Computed values

According to PBEsol, CoCuIn2 (P-6m2, #187) (under 9 GPa pressure) has a density of states within about 0.2 eV of the Fermi energy of 0.652 states/eV per atom, an electron spin polarization in an energy window around E_F of -30.58 % and a maximum spin magnetic moment on a single atom of 0.613 μB.